First-principles data

According to r2SCAN, Ba2CaGaO (P4/mmm, tetragonal) (remark: doubtful: the cell and its end members may not have kept one structure) has a ΔH_mix relative to Ca3GaO (Pm-3m) and Ba3GaO (Pm-3m) of 25.82 meV/atom.